DFT results

At the DFT-HSE06 level, Ta incorporated on the Hf sublattice adjacent to Sc incorporated on the Hf sublattice in m-HfO₂ (charge +1, spin 1/2, about C1 symmetry, nucleus: O with 3 Hf at 2.04 to 2.15 Å, 2.76 Å from the atom with the most spin) shows a ¹⁷O A-tensor eigenvalue of smallest magnitude of 0.33 MHz, a ¹⁷O principal hyperfine coupling constant (middle by magnitude) of 0.73 MHz, a ¹⁷O principal hyperfine coupling constant (largest in magnitude) of -26.9 MHz and a core contribution to the ¹⁷O Fermi contact term of 7.66 MHz.